First-principles data

According to HSE06 hybrid DFT, C-on-O substitutional defect near the amorphous HfO₂/amorphous InGaZnO₄ heterointerface (in the amorphous InGaZnO₄, 6.1 Å away from interface 1) (remark: one site in one model; shallow levels aren't counted; includes a wider rearrangement of the stack) has a stable charge q between the valence and conduction band edges of a-InGaZnO₄ of 6 e.